{"compound": "NiRuZnGa", "space_group": "Pmmm", "method": "r2SCAN", "permittivity at 633 nm (ε1)": 0.14, "permittivity at 633 nm (ε2)": 20}
{"compound": "Nb4GeC2P", "space_group": "P-6m2", "method": "r2SCAN", "permittivity at 633 nm (ε1)": 2.3, "permittivity at 633 nm (ε2)": 20}
{"compound": "Ba2Au6ZnBi", "space_group": "C2/m", "method": "r2SCAN", "permittivity at 633 nm (ε1)": -7.0, "permittivity at 633 nm (ε2)": 15}
{"compound": "Ni3Rh", "space_group": "C2/m", "method": "r2SCAN", "permittivity at 633 nm (ε1)": -15, "permittivity at 633 nm (ε2)": 28}
{"compound": "MnPdPt2", "space_group": "P4/mmm", "method": "r2SCAN", "permittivity at 633 nm (ε1)": -3.4, "permittivity at 633 nm (ε2)": 22}
{"compound": "PaSe5", "space_group": "Cmcm", "method": "r2SCAN+rVV10", "permittivity at 633 nm (ε1)": 8.8, "permittivity at 633 nm (ε2)": 4.8}
{"compound": "ZrIr4Zn2Ge", "space_group": "P4/mmm", "method": "r2SCAN", "permittivity at 633 nm (ε1)": 4.6, "permittivity at 633 nm (ε2)": 18}
{"compound": "BaRh3B2", "space_group": "P6/mmm", "method": "r2SCAN", "permittivity at 633 nm (ε1)": -0.59, "permittivity at 633 nm (ε2)": 18}
{"compound": "CuAl2", "space_group": "Pnma", "method": "r2SCAN", "permittivity at 633 nm (ε1)": -20, "permittivity at 633 nm (ε2)": 29}
{"compound": "Y6Cu2Ag", "space_group": "Immm", "method": "r2SCAN", "permittivity at 633 nm (ε1)": -6.4, "permittivity at 633 nm (ε2)": 16}
{"compound": "Y4Ni2Zn5", "space_group": "P2/m", "method": "r2SCAN", "permittivity at 633 nm (ε1)": -9.7, "permittivity at 633 nm (ε2)": 16}
{"compound": "Mg3Ag4Al4", "space_group": "Immm", "method": "r2SCAN", "permittivity at 633 nm (ε1)": -19, "permittivity at 633 nm (ε2)": 20}
{"compound": "LaMgAuAl2", "space_group": "Imm2", "method": "r2SCAN", "permittivity at 633 nm (ε1)": -5.5, "permittivity at 633 nm (ε2)": 22}
{"compound": "Sc2Re3Al", "space_group": "P63/mmc", "method": "r2SCAN", "permittivity at 633 nm (ε1)": 8.8, "permittivity at 633 nm (ε2)": 30}
{"compound": "PtSbSe4", "space_group": "C2/m", "method": "r2SCAN+rVV10", "permittivity at 633 nm (ε1)": 17, "permittivity at 633 nm (ε2)": 12}
{"compound": "La6Ge2SiSe3", "space_group": "C2/m", "method": "r2SCAN+rVV10", "permittivity at 633 nm (ε1)": 5.0, "permittivity at 633 nm (ε2)": 7.7}